Computed values

Within transition-state theory on optB88-vdW//r2SCAN+rVV10, the reaction Ru(chd)(CO)2* + H2 → Ru(chd)(CO)2(H2) (which leaves the surface) on amorphous SiO2 with 4.1 OH per nm², carrying the product of Ru(chd)(CO)3 → Ru(chd)(CO)2* + CO (1.45 nm² cell, gas at 10 Pa) (remark: not checked against measurements; a higher saddle may lie on the way; one patch of a glass that a learned potential made; the precursor's own reaction is doubtful; the slab has a lower form) is found to have a log10 of the net rate per site in s⁻¹, ignoring competing reactions (150 °C) of 0.4, a log10 of the net rate per site in s⁻¹, ignoring competing reactions (250 °C) of 1.7, a log10 of the net rate per site in s⁻¹, ignoring competing reactions (350 °C) of 2.4 and a log10 of the net rate per site in s⁻¹, ignoring competing reactions (450 °C) of 2.8. Within transition-state theory on rev-vdW-DF2//r2SCAN+rVV10, the reaction C4H11OSi* + H2 → SiMe3(OMe) + H* at a full inhibitor layer of methoxytrimethylsilane (bound by SiMe3(OMe) → SiC4H11O* + ½ H2; 2.6 per nm²) on clean (110) surface of molybdenum (10 Pa gas pressure, 1.54 nm² cell) (remark: r2SCAN+rVV10 missed its lab check on layers' densities and losses; a barrierless path may exist; a higher saddle may lie on the way; a lower path may exist; the adsorbed molecule has a nearly broken bond; the saddle covers only part of the step) is found to have a log10 of the net rate per site in s⁻¹, ignoring competing reactions (150 °C) of -6.2, a log10 of the net rate per site in s⁻¹, ignoring competing reactions (250 °C) of -2.4, a log10 of the net rate per site in s⁻¹, ignoring competing reactions (350 °C) of 0.1 and a log10 of the net rate per site in s⁻¹, ignoring competing reactions (450 °C) of 1.1.